Calculations on surface decomposition of SiCl₂CH₃* to SiClCH₃* + Cl* on the Si termination of NbSi₂(101̄2) with RPBE//rev-vdW-DF2 (remark: not checked against measurements) yield a ΔE_rxn (species adsorbed separately) of -0.38 eV. With DFT (r2SCAN), we obtain for missing O atom near the interface of amorphous HfO₂ with amorphous In₂O₃ (distance to interface 1 = 2.4 Å, in a-In₂O₃, In coordination number 4) (remark: one site in one model; shallow levels aren't counted; a lower structure may be missing) a charge state stable throughout the band gap of amorphous In₂O₃ of 2 e. Calculations on an O atom (bonded to 1 In and 3 Zn at 1.93 to 2.19 Å) in low-density a-InGaZnO₄ (ρ = 4.75 g/cm³) (quenched sample no. 3, free of defects) with r2SCAN with semicore states (remark: such values missed their lab check; a learned potential made the glass) yield a nuclear quadrupole coupling constant C_Q of ¹⁷O of -2.68 MHz. Calculations on a Cl atom (bonded to Si; accepting an H bond from O; one of 2 alike) of intact adsorbed SiCl2 on (101) surface of α-cristobalite SiO₂ with a single-silanol density of 4.9 nm⁻² (θ = 0.61 nm⁻²) with PBEsol ΔSCF on r2SCAN+rVV10 geometries (remark: not checked against measurements; at best metastable, as a reacted form is lower) yield a ΔEB(Cl 2p3/2) relative to Si-bonded Cl in SiCl₂ gas of -1.42 eV.